Simulation summary

ordered CaZr0.5Ti0.5GeO5 (space group No. 2) / HSE06 / formation energy -2.78 eV per atom